formula & space group & system & theory & remark & calculated Eg [eV] \\
\hline
Pt7Ag6(10-11) surface & R-3m & d_slab = 4.5 Å & r²SCAN & - & 0.00 \\
Rb2ReCl6(111) surface & Fm-3m & d_slab = 5.7 Å & HSE06 & not the ground state & 3.12 \\
MgCu5 & C2/m & (100) surface, 3.9 Å film & HSE06 & - & 0.00 \\
CoSn4(100) surface & P4/nbm & d_slab = 12.4 Å & SOGGA & - & 0.00 \\
Sr2AuSb(110) surface & Fm-3m & d_slab = 11.0 Å & PBEsol & - & 0.30 \\
Mg2Sc3Ni2(110) surface & Cmmm & d_slab = 10.8 Å & PBEsol & - & 0.00 \\
Ag4Cu(10-11) surface & R-3m & d_slab = 9.8 Å & HSE12s & - & 0.00 \\
B19 TiAu martensite(100) surface & - & d_slab = 9.2 Å & HSE12s & - & 0.00 \\
VSnSe4 & C2/m & two-dimensional (2D) nanosheet, 2-layer-thick film & EV93 & - & 0.00 \\
CdGeN2 & Pna21 & - & HSE06 & - & 2.34 \\
Mo2Cr & P-3m1 & (0001) surface, 5.3 Å film & PBEsol & - & 0.00 \\
ScIrO4(001) surface & P21/c & d_slab = 7.0 Å & WC & doubtful: the gap is so narrow that the bands may be crossed or inverted & 0.03 \\
Ni5Al3 & Cmmm & - & HSE06 & - & 0.00 \\
NaAuC2(110) surface & P4/mmm & d_slab = 5.3 Å & PBEsol & - & 1.93 \\
SrYAgSe3 & P21/m & - & HSEsol & - & 1.59 \\
Pd2SeS3 & P21 & - & rVV10 & - & 0.00 \\